compound & system & functional & remark & binding energy Eb of the gallium 2p3/2 level with respect to the vacuum level of the surface without adsorbates (calibrated to one measured line) [eV] \\
\hline
clean In0.5Ga0.5As(110) surface & surface Ga atom (bonded to 3 As, and to O of the adsorbate; 0.6 Å below the adsorbate-free surface's top heavy atom) beside intact adsorbed iPrOH, surface coverage 0.69 nm⁻² & r2SCAN ΔSCF on r2SCAN+rVV10 geometries & its lab check passed, but had no case like this; the alloy is an ordered stand-in; its calibration, in a metal, may not carry over & 1121.90 \\
hydroxylated β-Ga2O3(010), with 5.8 terminal OH and 5.8 bridging OH per nm² & surface Ga atom (bonded to 5 O, and to O of the adsorbate; 1.8 Å below the adsorbate-free surface's top heavy atom) beside the adsorbed product of the step O-GaEt2* + N2O → O-GaEt(OEt)* + N2 (earlier: GaEt3 binds at O-H and loses Et as C2H6), coverage 0.73 per nm² & PBEsol ΔSCF on r2SCAN+rVV10 geometries & its lab check passed, but had no case like this; its calibration, in a metal, may not carry over; the product may have lower forms & 1122.09 \\
bare GaN(10-10) & surface Ga atom (bonded to 3 N, and to O of the adsorbate; level with the adsorbate-free surface's top heavy atom) beside intact adsorbed W(CO)6, coverage 1.01 per nm² & HSE06 ΔSCF on r2SCAN+rVV10 geometries & its lab check passed, but had no case like this; its calibration, in a metal, may not carry over; at best metastable, as a reacted form is lower & 1122.00 \\